## HfS3 in Cmcm
r²SCAN+rVV10 results
occupation n_5d per Hf atom: 2.7
occupation n_3p per S atom: 4.4
centroid of the occupied S 3p PDOS (E$_{VBM}$ = 0): -3.08 eV

## monoclinic Ca$_2$ScHfAs$_4$ in P2/m
r2SCAN meta-GGA results
reflectance (λ = 450 nm): 30 %
reflectance (λ = 550 nm): 38 %
reflectance (λ = 633 nm): 38 %
reflectance (λ = 650 nm): 38 %

## monoclinic Rb$_3$Y$_2$ScSe$_6$ in C2/m
r²SCAN+rVV10 results
⟨V$_{Bader}$⟩(Rb): 27.8 Å3
⟨V$_{Bader}$⟩(Y): 15.3 Å3
⟨V$_{Bader}$⟩(Sc): 11.2 Å3
⟨V$_{Bader}$⟩(Se): 37.5 Å3

## diaboleite (Pb₂Cu(OH)₄Cl₂)
r²SCAN+rVV10 results
separation of the two highest valence bands in the VBM spin channel: 0.33 eV